{"compound": "LiNb3O8", "space_group": "P21/c, #14", "method": "DFT-PBEsol", "mean electronic relative permittivity": 5.683, "long-wavelength refractive index (mean over directions)": 2.384}
{"compound": "KHfO3", "space_group": "C2/c, #15", "method": "DFT (r2SCAN)", "volume [Å³/atom]": 16.3}
{"compound": "BaPd2InAl", "space_group": "P4/nmm, #129", "method": "DFT-PBEsol", "elastic constant C44 [GPa]": 19.66, "Poisson's ratio (Hill average)": 0.389, "longitudinal speed of sound in a polycrystal [km/s]": 3.669, "transverse speed of sound in a polycrystal [km/s]": 1.562, "elastic Debye temperature [K]": 187.3}
{"compound": "Mn5Rh", "space_group": "P-62m, #189", "system": "(10-10) surface plane, film thickness 7.5 Å", "method": "SevenNet-0 (machine-learned potential)", "surface energy [J/m2]": 2.43}
{"compound": "L12 LaSn3", "space_group": "Pm-3m", "system": "neutral Sn interstitial, 32-atom cell, Sn-rich", "method": "DFT-PBEsol", "formation energy [eV]": 1.73}
{"compound": "Hf2FePdSb2", "space_group": "I-42d, #122", "method": "hybrid DFT (HSE06)", "elastic constant C44 [GPa]": 76.18, "Poisson's ratio (Hill average)": 0.284, "longitudinal speed of sound in a polycrystal [km/s]": 4.797, "transverse speed of sound in a polycrystal [km/s]": 2.636, "elastic Debye temperature [K]": 324.9}
{"compound": "Mn3Al2Si3", "space_group": "P-1", "system": "P substituting for Si (next to 1 Al and 6 Mn), 1 in 12", "method": "DFT (r2SCAN)", "remark": "doubtful", "lattice constant a [Å]": 4.629, "lattice constant b [Å]": 6.401, "lattice constant c [Å]": 7.551, "mean distance from the doped site to its 7 nearest neighbours [Å]": 2.358, "change in volume per atom [%]": 0.501}
{"compound": "MgY3Pd2CuAl2", "space_group": "Amm2, #38", "system": "(010) surface plane, film thickness 6.2 Å", "method": "DFT-PBEsol", "work function [eV]": 3.03}
{"compound": "Hf4TiZn5", "space_group": "P4/mmm, #123", "system": "(101) surface plane, film thickness 12.6 Å", "method": "DFT (LDA)", "remark": "doubtful: it includes the strain energy of another functional's geometry", "surface energy [J/m2]": 2.64}
{"compound": "Ag2SnSSe2", "space_group": "Cmc21, #36", "system": "(010) surface plane, film thickness 7.2 Å", "method": "r²SCAN+rVV10", "surface energy [J/m2]": 0.27}
{"compound": "Ta2WMoC4", "space_group": "P3m1, #156", "system": "(11-20) surface plane, film thickness 5.9 Å", "method": "hybrid DFT (HSE06)", "remark": "doubtful: it includes the strain energy of another functional's geometry", "surface energy [J/m2]": 3.30}
{"compound": "HfZr4Se10", "space_group": "C2/m, #12", "system": "two-dimensional crystal, 2-layer-thick film", "method": "r²SCAN+D3(BJ)-ATM", "ionization energy [eV]": 5.94}
{"compound": "Nb3V2N5", "space_group": "Cm", "method": "DFT-PBEsol", "density of states within about 0.4 eV of the Fermi level [states/eV per atom]": 0.217}
{"compound": "Ba4Ca5", "space_group": "I4/mmm, #139", "system": "Sr atom occupying a Ba lattice site, 1/12 substitution", "method": "PET-OMat-S (machine-learned potential)", "substitution energy [eV]": -0.04}
{"compound": "UFe5Si3", "space_group": "P4/mmm", "method": "DFT (r2SCAN)", "remark": "doubtful", "density of states within about 0.4 eV of the Fermi level [states/eV per atom]": 0.629, "spin polarisation near the Fermi level [%]": -27.10, "largest spin moment on one atom [μB]": 2.652}
{"compound": "Sc3RhAl3Si2", "space_group": "P-62m, #189", "method": "DFT-PBEsol", "lowest optical phonon at the zone centre (negative if imaginary) [cm⁻¹]": 164.1}
{"compound": "ZrPdNiSn", "space_group": "F-43m, #216", "system": "(110) surface plane, film thickness 9.1 Å", "method": "SevenNet-0 (machine-learned potential)", "surface energy [J/m2]": 0.86}
{"compound": "orthorhombic YNiO3 perovskite", "system": "(100) surface plane, film thickness 5.5 Å", "method": "DFT (r2SCAN)", "surface energy [J/m2]": 1.44}
{"compound": "Sn4GeS4Se6", "space_group": "Cm, #8", "method": "MS0", "computed band gap [eV]": 0.75}
{"compound": "SrAgZnSi2", "space_group": "I-4m2", "system": "(100) surface, 6.4 Å film", "method": "DFT (r2SCAN)", "mean distance to the nearest neighbour [Å]": 2.606, "distance between the film's outermost nuclei [Å]": 4.564, "shortest distance between two atoms [Å]": 2.340}
{"compound": "chalcopyrite CuAlS2", "system": "vanadium atom occupying a Cu lattice site, 1/10 substitution", "experimental value": "undoped CuAlS2 (chalcopyrite, I-42d): band gap = 3.5 eV (direct)", "method": "r²SCAN+rVV10", "remark": "doubtful", "computed widest gap near the Fermi level [eV]": 0.545}
{"compound": "α-TiAu", "system": "Bi atom occupying a Ti lattice site, 1/16 substitution", "method": "DFT (r2SCAN)", "lattice constant a [Å]": 3.343, "lattice constant c [Å]": 6.131, "mean distance from the doped site to its 14 nearest neighbours [Å]": 3.065, "change in volume per atom [%]": 1.803}
{"compound": "ZrSnSe4", "system": "two-dimensional crystal", "method": "DFT (r2SCAN)", "lattice constant a [Å]": 3.805, "lattice constant b [Å]": 6.712, "height between the outermost atoms [Å]": 3.151}
{"compound": "LaPdZnGe2", "space_group": "I-4m2, #119", "method": "DFT (r2SCAN)", "density of states within about 0.4 eV of the Fermi level [states/eV per atom]": 0.245}